Simulation summary

The (110) facet of tetragonal ZnIr<sub>2</sub>Cr in P4/mmm (film 5.8 angstroms in thickness) was studied in PBEsol+SOC (remark: doubtful), where its work function equals 5.00 eV.
Within r2SCAN, the (001) surface of Ti4Pd in I4/mmm (8.5 Å film) is found to have a work function of 3.43 eV.
A (001)-cut slab of SnTaTi (~7 Å thick, outermost Sn replaced by Al) was studied in LDA, where its work function equals 4.09 eV.
An isolated sheet of orthorhombic PdTaTe<sub>5</sub> in Cmcm (layer count 1) was studied in rev-vdW-DF2, where its work function equals 4.93 eV.